- Mg3HfTi2Ir3Al3 (No. 44): PET-OMAD-S+D3(BJ) (machine-learned potential) transverse speed of sound in a polycrystal 2.642 km/s, elastic Debye temperature 358.1 K
- ordered BeCdS0.5Te1.5 (No. 25): GGA-PBEsol transverse speed of sound in a polycrystal 2.030 km/s, elastic Debye temperature 230.4 K